Simulation summary

Task: estimate the r2SCAN+rVV10 with HSE06 band edges result for monolayer SnS on Co(10-10) (remark: the sheet didn't stay whole; this method failed a lab check: a barrier's change between two contacts, against spectra).
Answer: n-type SBH 0.613 eV and p-type SBH 1.525 eV

Q: What does r2SCAN+rVV10 give for fcc Al(100)/cubic HfN(100)?
A: The W_sep is 1.86 J/m², the minimum atom–atom distance between film and substrate is 2.23 angstrom and the work function difference (Al minus HfN) is 2.28 eV.

Task: estimate the r2SCAN+rVV10 result for Pnma PtSi(011) on Pm-3m LiTl(100).
Answer: W_sep 1.90 J/m², minimum atom–atom distance between film and substrate 2.50 angstrom and work function difference (PtSi minus LiTl) 2.29 eV

Task: estimate the r2SCAN+rVV10 result for cubic InAs(110)/hexagonal BN(0001).
Answer: W_sep 0.23 J/m², minimum atom–atom distance between film and substrate 3.45 angstrom and interface dipole 0.26 eV

Task: estimate the r2SCAN+rVV10 result for P63/mmc AuSn(0001) on F-43m GaP(110) (remark: this method failed a lab check: work of separation).
Answer: W_sep 1.09 J/m²

Task: estimate the r2SCAN+rVV10 with HSE06 band edges result for Pnma MoO3(100) on I-42d MgSiAs2(001).
Answer: hole barrier from MoO3 into MgSiAs2 -1.61 eV and electron barrier from MgSiAs2 into MoO3 -0.17 eV

Task: estimate the HSE06 hybrid DFT result for C49-TiSi2(021)/Si(110) interface with B substituted for Si (sheet concentration of 1.19×10¹⁴ atoms/cm²) (remark: the contact is strongly strained; the reference site may not be converged; an idealized interface; the same calculation in r2SCAN failed its lab check).
Answer: segregation energy from bulk Si -1.05 eV, dopant energy at the interface minus that in bulk C49-TiSi2 -0.44 eV and E_bulk(impurity in C49-TiSi2) − E_bulk(impurity in Si) -0.61 eV

Task: estimate the r2SCAN+rVV10 result for chalcopyrite MgGeP2(110)/tetragonal CdSiAs2(110).
Answer: W_sep 1.72 J/m², d_min across the interface 2.26 angstrom and interface dipole -0.09 eV

Task: estimate the r2SCAN with HSE06 band edges result for Mo3Ta/SiO2 (remark: a learned potential made the glass; doubtful).
Answer: p-type SBH 5.266 eV

Q: What does r2SCAN+rVV10 give for I-42m Cu2ZnGeS4(001) on Pbca HfO2(010)?
A: The W_sep is 0.96 J/m², the minimum atom–atom distance between film and substrate is 1.91 angstrom and the interface dipole is -0.66 eV.

Task: estimate the r2SCAN+rVV10 with HSE06 band edges result for WSeS on PtTeSe (remark: this method failed a lab check: barrier for holes).
Answer: hole barrier from PtTeSe into WSeS 0.258 eV

Task: estimate the r2SCAN+rVV10 result for tetragonal Sn(110)/β-TeO3(0001).
Answer: minimum atom–atom distance between film and substrate 2.00 angstrom and interface dipole -0.66 eV

Task: estimate the HSE06 hybrid DFT result for tetragonal AlInP2(112) [zincblende (110)] covered by tetragonal AlGaAs2(112) [zincblende (110)], coincidence cell 2 (remark: not checked against measurements).
Answer: hole barrier from AlGaAs2 into AlInP2 0.40 eV and electron barrier from AlInP2 into AlGaAs2 -0.02 eV

Q: What does r2SCAN with HSE06 band edges give for Ba on InAs(001) (remark: this method failed a lab check: a barrier's change between two contacts on one III–V crystal; this method failed a lab check: a barrier's change between two nitrides or other such compounds on Si or Ge)?
A: The n-type SBH is -0.68 eV and the p-type SBH is 0.93 eV.

Task: estimate the HSE06 with spin–orbit coupling result for the CdS0.875Se0.125/MgSe interface grown on InP(001).
Answer: electron barrier from CdS0.875Se0.125 into MgSe 1.242 eV, hole barrier from CdS0.875Se0.125 into MgSe 0.313 eV, calculated bandgap of CdS0.875Se0.125 1.969 eV and calculated bandgap of MgSe 3.524 eV

Task: estimate the r2SCAN+rVV10 result for P63/mmc C(0001) on P-3m1 HfS2(0001).
Answer: minimum atom–atom distance between film and substrate 3.38 angstrom and interface dipole -1.08 eV

Q: What does r2SCAN meta-GGA give for largely disordered Al/HfO2, with 4.5 O/nm² at the interface (remark: a learned potential made the glass)?
A: The Φm,vac (separated metal slab) is 4.630 eV.

Q: What does r2SCAN with HSE06 band edges give for AlSb(110) covered by EuSi2 (remark: this method failed a lab check: a barrier's change between two contacts on one III–V crystal; this method failed a lab check: a barrier's change between two nitrides or other such compounds on Si or Ge)?
A: The n-type SBH is 0.99 eV and the p-type SBH is 0.58 eV.

Task: estimate the r2SCAN+rVV10 result for hexagonal Cr2AlC(0001)/skutterudite IrAs3(110) (remark: this method failed a lab check: work of separation).
Answer: W_sep 3.49 J/m²

Task: estimate the r2SCAN+rVV10 result for bilayer NaW2O2Br6 (remark: this method failed a lab check: normal stiffness).
Answer: out-of-plane interlayer force constant per unit area 44.3 GPa/nm

Q: What does r2SCAN meta-GGA give for Ni3Ta/ZrO2 (remark: a learned potential made the glass)?
A: The Φm,vac (separated metal slab) is 4.340 eV and the work of separation with slabs frozen at the interface geometry is 2.509 J/m².

Q: What does r2SCAN+rVV10 give for Pm-3m ScPt(110) on Pnma GeSe(100) (remark: this method failed a lab check: work of separation)?
A: The W_sep is 1.52 J/m².

Q: What does r2SCAN meta-GGA give for Be3W/HfO2 (remark: a learned potential made the glass; this method failed a lab check: effective work function on HfO₂)?
A: The Φm,eff is 3.669 eV.

Task: estimate the r2SCAN+rVV10 result for rhombohedral NiS(11-20)/monoclinic Te2O5(001).
Answer: minimum atom–atom distance between film and substrate 1.93 angstrom and interface dipole 0.47 eV